Calculated properties

crystal, system, theory, remark, result
amorphous SiO₂ surface with 4.1 fluorine atoms per square nanometer, "etch step (*O)3SiF + COF2(g) → (*O)2SiF2 + *OCOF (COF2 breaking the Si-O back bond), cleavage of the 1.64 Å bond of the Si initially coordinated by F at 1.56 Å and O at 1.61, 1.62 and 1.64 Å, cell area 1.45 nm²", HSE06-D3(BJ)//r2SCAN+rVV10, "not checked against measurements; one patch of a glass that a learned potential made; one site of one small amorphous model; the surface is metastable, as it has a lower form", initial-state adsorption energy Ead (negative for binding) -0.29 eV; relative energy of the product (separated reactants = 0) -1.62 eV
"Si(100)-(2×1), with one H on each dimer atom", "reaction Si-H* + Cu(hfac)2 → Si-Cu(hfac)* + Hhfac (ligand exchange on a hydrogen-ended surface), 1.18 nm² cell", rev-vdW-DF2//r2SCAN+rVV10, not checked against measurements, "pre-reaction adsorption energy, negative when bound -0.74 eV; ΔE_rxn from the separated reactants to the separated products 0.21 eV; E(separated products, best site found) − E(separated reactants) 0.02 eV; energy of the adsorbed products relative to the separated reactants, before desorption -0.40 eV; energy needed to release the adsorbed product into the gas phase 0.61 eV"